Calculated properties

With r²SCAN, we obtain for a randomly mixed alloy of Cu₂Zn₀.₇₅Mn₀.₂₅SiS₄ (No. 31) an average zinc–sulfur nearest-neighbour (NN) separation of 2.35 Å and an average manganese–sulfur nearest-neighbour (NN) separation of 2.41 Å.

Calculations on a randomly mixed alloy of ScₓAl₁₋ₓN (x = 0.969) (No. 225) with r²SCAN yield an average scandium–nitrogen nearest-neighbour (NN) separation of 2.25 Å and an average aluminum–nitrogen nearest-neighbour (NN) separation of 2.18 Å.

With r2SCAN+U, we obtain for a randomly mixed alloy of Zn(VₓAl₁₋ₓ)₂O₄ (x = 0.625) (No. 88) an average vanadium–oxygen nearest-neighbour (NN) separation of 2.02 Å and an average aluminum–oxygen nearest-neighbour (NN) separation of 1.92 Å.

Calculations on a randomly mixed alloy of ScNbₓTa₁₋ₓO₄ (x = 0.5) (No. 13) with r²SCAN yield an average niobium–oxygen nearest-neighbour (NN) separation of 2.01 Å and an average tantalum–oxygen nearest-neighbour (NN) separation of 2.00 Å.

Calculations on a randomly mixed alloy of GdTiₓAl₁₋ₓO₃ (x = 0.25) (No. 62) with r2SCAN+U yield an average titanium–oxygen nearest-neighbour (NN) separation of 2.02 Å and an average aluminum–oxygen nearest-neighbour (NN) separation of 1.92 Å.

With r²SCAN, we obtain for a random alloy of Ba0.1Ca0.9MoO4 (I41/a) an average barium–oxygen nearest-neighbour (NN) separation of 2.66 Å and an average calcium–oxygen nearest-neighbour (NN) separation of 2.47 Å.

Calculations on a randomly mixed alloy of ZnₓPb₁₋ₓS (x = 0.867) (No. 216) with r²SCAN yield an average zinc–sulfur nearest-neighbour (NN) separation of 2.35 Å and an average lead–sulfur nearest-neighbour (NN) separation of 2.79 Å.

Calculations on a random alloy of CdSe0.977O0.023 (P63mc) with r2SCAN+rVV10 yield an average cadmium–selenium nearest-neighbour (NN) separation of 2.64 Å and an average cadmium–oxygen nearest-neighbour (NN) separation of 2.24 Å.